DFT results

Crystal; Symmetry; Method; Result
TaNa3Se2S2; Fmm2; r2SCAN+rVV10 shifted to the HSE06 gap; "a-axis refractive index at 589 nm 2.47; refractive index for 589 nm light polarised parallel to the b-axis 2.54; index of refraction for c-polarized light (589 nm) 2.45"
GaMnTa; Imma; r2SCAN meta-GGA; "main component Vzz of the EFG tensor at Ta 3.55 ×10²¹ V/m²; tantalum electric field gradient (EFG) asymmetry parameter 0.85; magnitude of CQ(Ta) 272 MHz; maximum tantalum nuclear quadrupole resonance (NQR) frequency 53.9 MHz; main component Vzz of the EFG tensor at Mn 1.93 ×10²¹ V/m²; manganese electric field gradient (EFG) asymmetry parameter 0.28"
HfTaNi4; Imma; r2SCAN meta-GGA; average imaginary part of the interband relative permittivity (800–2500 nm) 19
PuFeAcO6; P312; r2SCAN+U; volume per atom 15.1 Å^3/atom
Bi2W3O16Te2; C2/c; r2SCAN meta-GGA; "hole effective mass mh* at 2° from [001] 3.4 m0; hole mass along the b-axis 6.3 m0; valence-band hole effective mass at an angle of 2° to the reciprocal axis a* 34 m0"
AuAsP2O8; C2/m; r2SCAN shifted to the HSE06 gap with spin–orbit coupling; "real part of the refractive index at 589 nm with the electric field 33° off the a axis 1.74; refractive index for 589 nm light polarised parallel to the b-axis 1.74; refractive index at 589 nm at 43° to the c axis 1.84"
Cu3Si2; R-3m; r2SCAN meta-GGA; "interband part of Im ε(ω) at a photon energy of 3 eV 14; interband part of Im ε(ω) at a photon energy of 5 eV 9.7"
Cu3PS4; Pmn21; r2SCAN shifted to the HSE06 gap; "long-wavelength refractive index 2.79; ε∞ 7.76; real refractive index (589 nm) 3.06; long-wavelength Δn 0.064; birefringence Δn at 589 nm 0.037; lowest photon energy with direct absorption coefficient α_dir ≥ 1 μm⁻¹ 2.41 eV"
K3Al2As3O12; Pna2_1; r2SCAN shifted to the HSE06 gap; "a-axis refractive index at 589 nm 1.57; refractive index for 589 nm light polarised parallel to the b-axis 1.56; index of refraction for c-polarized light (589 nm) 1.56"
AgZr6O; P-1; r2SCAN meta-GGA; "real dielectric function ε1(633 nm) -0.45; imaginary part of the relative permittivity at 633 nm 22"
AuBa2GeSi2; Fmmm; r2SCAN meta-GGA; "average QTAIM charge of Ba 1.27 e; average QTAIM charge of Au -1.07 e; average QTAIM charge of Ge -0.73 e; average QTAIM charge of Si -0.37 e"
Cu3Pt2La; Cmmm; r2SCAN meta-GGA; "interband part of Im ε(ω) at a photon energy of 0.5 eV 42; interband part of Im ε(ω) at a photon energy of 0.75 eV 46; interband part of Im ε(ω) at a photon energy of 1 eV 34; interband part of Im ε(ω) at a photon energy of 1.25 eV 25; interband part of Im ε(ω) at a photon energy of 1.5 eV 26; interband part of Im ε(ω) at a photon energy of 2 eV 26"
TlPHS3; C2/m; r2SCAN meta-GGA; "distance between the nearest hydrogen and sulfur atoms 1.64 Å; distance between the nearest phosphorus and sulfur atoms 1.98 Å; distance between the nearest thallium and sulfur atoms 3.28 Å"
Ga3PdNi4La2; P-4m2; r2SCAN meta-GGA; "shear modulus 24.6 GPa; Young's modulus 68.7 GPa; Poisson's coefficient ν 0.40; crystal density 7.95 g/cm3; K 109 GPa; universal anisotropy index A^U 1.9"
SnHf2Sb3; P-4m2; r2SCAN meta-GGA; "ħω_p 3.63 eV; rms Fermi velocity ⟨v_F²⟩^(1/2) 6.30 ×10⁵ m/s; ρλ 25.0 ×10⁻¹⁶ Ω m²; minimum unscreened plasma frequency 2.19 eV; plasma frequency along the direction where it is highest 4.17 eV; best-axis ρλ 19.8 ×10⁻¹⁶ Ω m²"
AlYB4; Cmmm; r2SCAN meta-GGA; "CIELAB lightness 74; a* 2; b* 3; chroma C* 3"
CdCuTl2F6; I4/mmm; HSE06 hybrid DFT; largest unsigned sphere-projected magnetic moment among copper sites 0.83 Bohr magnetons
AgBS2; I-42d; r2SCAN meta-GGA; "linear pressure coefficient of Eg -32.4 meV/GPa; computed hydrostatic deformation potential of the gap (dE_g/dlnV) 3.15 eV; computed direct-gap volume deformation potential aV 3.51 eV; K 97.4 GPa"
WCrBaO6; C2; r2SCAN+U; "main component Vzz of the EFG tensor at Ba -5.81 ×10²¹ V/m²; barium electric field gradient (EFG) asymmetry parameter 0.63; magnitude of CQ(Ba) 33.2 MHz; maximum barium nuclear quadrupole resonance (NQR) frequency 17.6 MHz; main component Vzz of the EFG tensor at Cr -7.81 ×10²¹ V/m²; chromium electric field gradient (EFG) asymmetry parameter 0.25"
Sn2RhCoLa; P4/nmm; r2SCAN meta-GGA; "ħω_p 2.50 eV; rms Fermi velocity ⟨v_F²⟩^(1/2) 3.19 ×10⁵ m/s; ρλ 26.3 ×10⁻¹⁶ Ω m²; minimum unscreened plasma frequency 1.50 eV; plasma frequency along the direction where it is highest 2.88 eV; best-axis ρλ 20.0 ×10⁻¹⁶ Ω m²"
IrLa2Te; R-3m; r2SCAN+rVV10; "shear modulus 31.0 GPa; Young's modulus 81.1 GPa; Poisson's coefficient ν 0.31; crystal density 8.30 g/cm3; K 70.3 GPa; universal anisotropy index A^U 0.51"
Rh2GeSb; P2_1/m; r2SCAN meta-GGA; "real dielectric function ε1(633 nm) 8.6; imaginary part of the relative permittivity at 633 nm 23"
FeHgBr4; P-42c; r2SCAN+U+rVV10; hole effective mass in the ab plane 1.3 m0
SrCaCl2F2; P4/nmm; r2SCAN meta-GGA; "distance between the nearest calcium and fluorine atoms 2.38 Å; distance between the nearest strontium and fluorine atoms 2.47 Å; distance between the nearest calcium and chlorine atoms 2.94 Å; distance between the nearest strontium and chlorine atoms 3.05 Å"